Computed values

crystal; symmetry; case; method; formation energy [eV per atom]
tetragonal La2AgO4; #139; -; r2SCAN; -2.48
Y2ScAlO6; P21/c; -; PBE; -3.40
orthorhombic CaLa2MgAl2; #65; -; PBE; -0.23
orthorhombic Mn2PtAl2; #65; -; r2SCAN+rVV10; -0.58
Ba2LaNbO6; I4/m; -; HSE06; -3.11
monoclinic BaHfSiO5; #15; -; PBE; -3.13
hexagonal Li2SrSn; #186; -; HSE06; -0.49
RbCd2SnP3; Ama2; no spin; r2SCAN; -0.28
TmMnGe; P4/nmm; -; r2SCAN; -0.70
rhombohedral HSi2O3Br; #146; -; rev-vdW-DF2; -1.95
tetragonal Mg2SeS; #122; -; PBE; -1.34
cubic LiHfIrSn; #216; -; r2SCAN; -0.81